| formula | system | functional | remark | result |
|---|---|---|---|---|
| sublimation Zr2(C7H17N2O)2(OiPr)6(s) → Zr2(C7H17N2O)2(OiPr)6(g) (C7H17N2O has SMILES CN(C)CC([O-])CN(C)C) | disordered molecular crystal modeled as ordered, space group C2/c, 4 formula units in the primitive cell | r2SCAN+rVV10//rev-vdW-DF2 | the same calculation in rev-vdW-DF2 missed its lab check on differences between like compounds | static sublimation energy (no vibrations) 199.3 kJ/mol; sublimation enthalpy at 298 K (estimated as the static energy minus 2RT) 194.4 kJ/mol |
| amorphous mixed oxide of indium, gallium and zinc in the atomic proportions 3:1:1 | O atom (bonded to 1 In, 1 Ga and 2 Zn; 3.67 Å from the defect) at an O vacancy with one H 4.0 Å away (charge -1; as H on metal; the missing O was bonded to 2 In and 2 Zn; the metals nearest to the vacant site are Ga at 1.6 Å, In at 1.6 Å, Zn at 2.1 Å, Ga at 3.2 Å and Zn at 3.4 Å) | LAK on r2SCAN geometries | such values missed their lab check; a learned potential made the glass; it may ionize in a larger cell; metals trap two of the electrons, and in HSE06 such forms are almost never as stable as charge +1 | quadrupole coupling C_Q of ¹⁷O -2.41 MHz |
| TiSi₂O₆ (amorphous) | one Ne atom, at one cell's bottleneck, in a ring of 1 Ti, 7 Si and 8 O atoms, centred 1.75 Å from the nearest atom of the undisturbed glass, closest contact Ne to O 2.46 Å, at the transition state | r2SCAN+rVV10 | a learned potential made the glass | Bader charge of Ne -0.03 e; largest displacement of an atom of the glass 1.01 Å; strain energy of the glass 0.15 eV |
| ZnO | vacancy–Ag defect pair (Vac_Zn–Ag_Zn), charge -2, spin 1/2, about Cs symmetry, nucleus: O with 4 Zn at 1.95 to 1.98 Å, 4.75 Å from the atom with the most spin, mean of 2 alike | DD-PBE0 on HSE06 geometries | rough, as it's sensitive to the k-mesh | isotropic ¹⁷O hyperfine coupling a -2.38 MHz; axial ¹⁷O hyperfine coupling b (A∥ = a + 2b) -1.47 MHz |
| gas-phase reaction of SiH₂Cl₂ and Si(CH₃)₃(N(CH₃)₂) yielding SiHCl₂N(CH₃)₂ and SiH(CH₃)₃ | - | ωB97X-D3(BJ) | - | reaction entropy at 298 K and 1 bar 2.7 J/(mol K); zero-point contribution to the reaction enthalpy 1.5 kJ/mol |
| amorphous SiO2 with 4.1 OH per nm² | band of the Si-O stretch of O bonded to Hf and Si (mixed with the motion of the slab's own bonds; one mode per cell) at the reacting site after the step O-H* + HfCl4 → O-HfCl3* + HCl, 1.5 nm² cell | rev-vdW-DF2 | not checked against measurements; one small patch, and a learned potential made the glass; the product may have lower forms | infrared intensity (per cell, field normal to the surface) 260 km/mol |
| amorphous In-Ga-Zn oxide (In:Ga:Zn = 2:1:3) | O atom (bonded to 1 Ga and 2 Zn; 2.86 Å from the defect) at an O vacancy holding one H (charge +1; as H on metal; the missing O was bonded to 2 In and 2 Zn; nearest metals Zn at 2.0 Å, In at 2.1 Å, In at 2.4 Å, Zn at 2.5 Å and Zn at 3.5 Å) | r²SCAN | not checked against measurements; a learned potential made the glass; without the cell's charged background, about 0.2 eV higher per unit of positive charge; with the core hole its sign may differ | initial-state O 1s binding-energy shift (relative to its element's mean in the defect-free film) 0.48 eV; initial-state O 1s binding-energy shift (relative to the same atom without the defect) 0.09 eV |
| sinoite (Si₂N₂O) | N–N defect pair (N_O–N_O), most stable configuration of each charge state | DD-r2SCAN | not checked against measurements | relaxation volume (charge +1, Fermi level at the valence band top) 8.1 Å³; relaxation volume (charge +1, Fermi level at the conduction band bottom) 18.3 Å³ |
| Ge–S bond oxidation in GeH₂(OH)-SGeH₃ (GeS₂ cluster model) by aqueous H₂O₂ | 3 further explicit waters, etchant at 1 mol/L, a second alternative to the lowest path found, multistep oxidation | r2SCAN-D4/SMD//B3LYP-D4 | this method missed its lab check; rough, as a constrained structure stands in for a saddle | Gibbs energy barrier at 25 °C (largest rise from the reactants or any minimum reached first) 87.9 kJ/mol |
| uncovered (110) face of molybdenum | band of the rock of CH3 bonded to In (2 modes per cell) at the reacting site after the step InMe3 → InMe2* + Me*, cell area 1.1 nm² | rev-vdW-DF2 | such values missed their lab check in r2SCAN+rVV10; the product may have lower forms | harmonic wavenumber (intensity-weighted mean) 677 cm-1 |
| amorphous Al₂O₃ surface at a coverage of 7.2 OH per nm² | Ti atom (in Cl3Ti; bonded to 3 Cl, and to O of the surface) of the adsorbed product of the step O-H* + TiCl4 → O-TiCl3* + HCl, θ = 0.90 nm⁻² | r2SCAN ΔSCF on r2SCAN+rVV10 geometries | its lab check passed, but had no case like this; one small patch, and a learned potential made the glass; the surface is metastable, as it has a lower form; its calibration, in a metal, may not carry over; the product may have lower forms; less sure, as electrons probably drifted into a level that the hole pulls down; less sure for a transition metal in a compound | core-level Ti 2p3/2 binding energy (from the vacuum level of the adsorbate-free surface, calibrated to one measured line) 462.91 eV |
| N-adatom-decorated InN(0001)-(2×2) covered with H apart from the reacting site | reaction SiH3* + H* → SiH4(g) (recombinative desorption) at an adatom and the nearest rest atom (N-SiH3 and In-H), 1.30 nm² surface cell | HSE06-D3(BJ)//r2SCAN+rVV10 | not checked against measurements; the reference surface relaxed to a lower form | reaction energy (to the adsorbed products, before desorption) 2.96 eV |